DFT results

When Al₂PAs(100) surface (Pmn2₁) (thickness t = 3.9 Å) is calculated with PBEsol, the ionization potential is 5.9 eV.
When VSn2Se6 (C2/m) is calculated with BEEF-vdW, the net moment is 0.1 μB per atom.
We ran HSE06 on a freestanding sheet of MnCaCl₄ (P2/m) (layer count 1) and found that its computed band gap is 5.1 eV.
When the point defect Ag_Zn (6-fold site) in Zn₃Hf₃N (Fd3̄m) (1/12 substitution) is calculated with PBEsol, the density of states within about 0.4 eV of the Fermi level is 0.586 states/eV per atom.
When the point defect Ta_Hf in C15 Fe₂Hf (Fd3̄m) (x_Ta = 12.5%) is calculated with r2SCAN, the lattice constant a is 7.005 Å, the mean distance from the doped site to its 16 nearest neighbours is 2.922 Å and the change in volume per atom is -1.041 %.
When the point defect V_S× (next to 3 In and 1 Mg) in In₃TiMg₂S₈ (R3̄m) (simulation box of 28 atoms) is calculated with PBEsol, the density of states within about 0.4 eV of the Fermi level is 0.248 states/eV per atom, the spin polarisation near the Fermi level is 49.26 %, the net spin moment of the cell is 1.933 μB and the largest spin moment on one atom is 0.637 μB.
We ran PBEsol+DMFT on Cr substituting for Fe (next to 4 Co, 4 Fe and 4 Pd) in Fe5Co2Pd2Ni (P4/mmm) (20% Cr) and found that its largest lasting moment of a d shell in the paramagnet is 2.466 μB and its largest instantaneous moment of a d shell is 2.717 μB.
When Cu₄Ge (P4/nbm) is calculated with HSE06, the computed band gap is 0.0 eV.